Task: estimate the HSE06, on the structure from r2SCAN+rVV10, of the electrons alone, at long wavelengths result for TmLuO$_{2}$(O$_{2}$) (P2$_{1}$/m, no. 11).
Answer: refractive index in HSE06 1.911 and birefringence in HSE06 0.148

Task: estimate the r2SCAN result for Cr$_{2}$GeO$_{6}$ (P4$_{2}$/mnm, no. 136).
Answer: largest atomic moment 1.80 μB, magnetisation 0.55 T, size of the spin polarisation at Fermi level 100 % and lead of parallel spins over the best other order 31 meV per magnetic atom

Q: What does r2SCAN give for Zn$_{24}$Be$_{3}$S$_{26}$ (Cm, no. 8)?
A: The calculated band gap is 2.25 eV.

Q: What does G0W0 from r2SCAN (with r2SCAN's spin-orbit coupling added) give for CdZn$_{2}$BeTe$_{4}$ (Pmc2$_{1}$, no. 26)?
A: The calculated least direct gap by G0W0 with spin-orbit coupling is 2.58 eV and the calculated excess of the least direct gap over the band gap by G0W0 with spin-orbit coupling is 0.00 eV.